First-principles data

Formula & Space group & Method & Lowest Γ-point phonon frequency excluding acoustic modes (imaginary reported as negative) [1/cm] \\
\hline
Fe$_2$RuPb & Fm$\bar{3}$m & SevenNet-l3i5 (machine-learned potential) & 27.39 \\